Zn₆SSe₂Te₃ (Aem2) / DFT-PBEsol / longitudinal speed of sound in a polycrystal 4.147 km/s / transverse speed of sound in a polycrystal 2.212 km/s / elastic Debye temperature 253.4 K
Cr₂Ta₃ (I4/mmm), +3.6% biaxial strain parallel to (001) / BEEF-vdW / volume 16.2 Å³ per atom
LuS₂ (C2/m) / hybrid DFT (HSE06) / volume 21.8 Å³ per atom
AuPd3 (Cmmm) / MACE-MPA-0 (machine-learned potential) / volume 16.1 Å³ per atom
Heusler SnCo₂Hf (Fm3̄m) / DFT (r2SCAN) / density of states within about 0.4 eV of the Fermi level 0.203 states/eV per atom / spin polarisation near the Fermi level 80.14 % / largest spin moment on one atom 1.195 μB
MoH3F3 (R3m) / PBEsol+DMFT / largest lasting moment of a d shell in the paramagnet 0.000 μB / largest instantaneous moment of a d shell 1.311 μB
Al₃CuCo (I4mm) / PET-OMat-S (machine-learned potential) (remark: doubtful: it relaxed to a cell whose proportions differ from the given one's by over 8%) / formation energy -0.28 eV per atom
SrHOBr (P6₃mc) / MACE-MPA-0 (machine-learned potential) / formation energy -2.18 eV per atom